Computed values

Q: What does rev-vdW-DF2 give for CH$_2$C(CH)O adsorbed on η2-CuAl(001) terminated by Al and Cu (axes b < c < a)?
A: The shortest C-Al distance (adsorbate C, surface Al) is 1.96 Å, the shortest C-Cu distance (adsorbate C, surface Cu) is 2.20 Å, the shortest O-Al distance (adsorbate O, surface Al) is 1.79 Å, the d$_{max}$(C-H) within the adsorbate is 1.10 Å, the largest C-C bond length inside the adsorbate is 1.45 Å and the carbon–oxygen bond length in the adsorbate is 1.32 Å.